compound; symmetry; system; theory; remark; surface energy γ [J/m²]; measured
Be3ZnS2Te2; R3m; (11-20) surface, 7.7 Å film; DFT (PBE); -; 0.3; -
Ru2SnSeS2; Pc; (010) surface, 12.0 Å film; DFT-LDA; doubtful: it includes the strain energy of another functional's geometry; 1.4; -
PbSnSSe(11-20) surface; R3m; film thickness 10.7 Å; DFT-LDA; doubtful: it includes the strain energy of another functional's geometry; 0.6; -
beta-tin(110) surface; I41/amd; film thickness 6.2 Å; DFT (PBE); doubtful: it includes the strain energy of another functional's geometry; 0.6; Sn (I41/amd): mean surface energy = 0.68 J/m² (polycrystal)
HZO (HfZrO4); Pmmn; (010)-oriented surface, film thickness 5.4 Å; DFT (PBE); doubtful: it includes the strain energy of another functional's geometry; 1.7; -
NiAs2; Fm-3m; (311) surface, 8.8 Å film; DFT-LDA; -; 1.2; -
B2 LuAu(110) surface; Pm-3m; film thickness 15.0 Å; AM05; doubtful: it includes the strain energy of another functional's geometry; 1.4; -
Cu2NiSn; Pmmn; (100) surface, 6.4 Å film; DFT (PBEsol); -; 1.3; -